Simulation summary

1. CoNbTe<sub>2</sub> [P2<sub>1</sub>/c]: r2SCAN+rVV10 formation enthalpy -0.37 eV atom⁻¹